DFT-LDA predicts that ordered Mg₀.₁Zn₀.₁Cd₀.₈Se (space group No. 6) has a mh* (harmonic average over directions) of 0.183 m₀ and a mixing energy relative to MgCd₄Se₅ and ZnCd₄Se₅ in the Cm structure of -1.632 meV atom⁻¹. rSCAN predicts that a neutral aluminum vacancy (next to 2 Al, 2 Ga and 8 Ti) in ordered TiGa₀.₂₅Al₀.₇₅ (space group No. 65) (32-atom supercell, elemental reference states) (remark: doubtful: it includes the strain energy of another functional's geometry) has a defect formation enthalpy ΔHf of 2.67 eV.